{"compound": "GaN", "system": "In-F pair (In_Ga–F_i), charge 0, spin 1/2, about C1 symmetry, nucleus: Ga with 4 N at 1.93 to 1.99 Å and 1 F at 2.01 Å, 1.99 Å from the atom with the most spin", "method": "PBEsol on HSE06 geometries", "remark": "this charge is never the stable one", "quadrupole coupling eQVzz/h of ⁶⁹Ga [MHz]": -16.1, "net spin on the atom (in its Voronoi cell) [electrons]": -0.006}
{"compound": "reaction Ru(acac)2(CO)2* + O* → Ru(acac)(CO)2* + CH3C(O)2CHC(CH3)O* on Ru(10-15)", "system": "acac: acetylacetonate", "method": "rev-vdW-DF2", "remark": "the barrier may be far too high, as the path may not begin at the reactant's lowest pose; DFT didn't follow the whole path", "zero-point correction to the forward barrier [eV]": -0.11}
{"compound": "*SiH(CH3)3 → *Si(CH3)3 + *H on (CH3)3CN*-precovered Mo(110), 2.9 (CH3)3CN* nm⁻²", "system": "surface cell area 1.75 nm²", "method": "rev-vdW-DF2", "remark": "this method missed its lab check on clean surfaces' barriers; the saddle is mainly another motion than the bond's breaking", "activation barrier from the adsorbed reactant [eV]": 0.55}
{"compound": "α-cristobalite SiO2(101) with 4.9 single silanols per nm²", "system": "band of the skeletal bend at CH bonded to two C and Ru (mixed with the Ru-C stretch of C bonded to O and Ru; skeletal bend at Ru bonded to six C and O; the lower in wavenumber of 2 such; one mode per cell) at the reacting site after the step Ru(chd)(CO)3 → Ru(chd)(CO)2* + CO (chd = 1,3-cyclohexadiene), 1.6 nm² cell", "method": "r²SCAN+rVV10", "remark": "such values missed their lab check in r2SCAN+rVV10; the product may have lower forms", "harmonic wavenumber [cm-1]": 548}
{"compound": "amorphous Ta2O5 with 4.7 OH per nm²", "system": "surface Ta atom (bonded to 6 O; 3.8 Å below the adsorbate-free surface's top heavy atom) beside the adsorbed product of the step O-H* + O-Ta(NtBu)(NEt2)2* → (O)2Ta(NtBu)(NEt2)* + HNEt2 (earlier: Ta(NtBu)(NEt2)3 binds at O-H and loses NEt2 as HNEt2), coverage 0.79 per nm²", "method": "HSE06 ΔSCF on r²SCAN+rVV10 geometries", "remark": "its lab check passed, but had no case like this; one small patch, and a learned potential made the glass; the surface is metastable, as it has a lower form; its calibration, in a metal, may not carry over; the product may have lower forms; less sure for a transition metal in a compound", "core-level Ta 4f7/2 binding energy (from the vacuum level of the adsorbate-free surface, calibrated to one measured line) [eV]": 31.11}
{"compound": "4H-SiC", "space_group": "#186", "system": "Ti-N pair (Ti_Si–N_i), 4H polytype, charge +2, spin 1/2, on the quasi-cubic site of Si, about Cs symmetry, nucleus: Ti with 5 C at 1.96 to 2.79 Å, 1 N at 2.15 Å and 2 Si at 2.64 Å, part of the defect, 2.15 Å from the atom with the most spin", "method": "DD-PBE0 on HSE06 geometries", "net spin on the atom (in its Voronoi cell) [electrons]": -0.003}
{"compound": "reaction Ir(C2H4)2(acac)(g) + 7/2 O2(g) → Ir(s) + 9 CO(g) + 15/2 H2(g)", "system": "acac: acetylacetonate", "method": "rev-vdW-DF2", "remark": "this method missed its lab check, putting depositions too far uphill", "electronic reaction energy [eV]": -2.73, "reaction free energy with each gas at 1 bar (200 °C) [eV]": -12.64, "reaction free energy with each gas at 1 bar (300 °C) [eV]": -14.31, "reaction free energy with each gas at 1 bar (400 °C) [eV]": -16.00}
{"compound": "β-phase Si3N4(0001) at coverages of 6.0 NH2 nm⁻² and 6.0 NH nm⁻²", "system": "reaction N-ZrCl(NH2)2* + NH3 → N-Zr(NH2)3* + HCl (co-reactant's ligand exchange; following N-H* + ZrCl4 → N-ZrCl3* + HCl and then N-ZrCl3* + NH3 → N-ZrCl2(NH2)* + HCl and then N-ZrCl2(NH2)* + NH3 → N-ZrCl(NH2)2* + HCl; the grafted Zr is bonded to one N and three NH2 of the surface), 1.50 nm² supercell", "method": "r²SCAN+rVV10", "remark": "not checked against measurements", "adsorption energy before reaction (negative if bound) [eV]": -0.49, "reaction energy (from the separated reactants to the separated products) [eV]": 1.71, "reaction energy (from the separated reactants to the separated products, at the best site found) [eV]": 1.63, "reaction energy (from the separated reactants to the adsorbed products, before desorption) [eV]": -0.20, "desorption energy of the gaseous product [eV]": 1.91}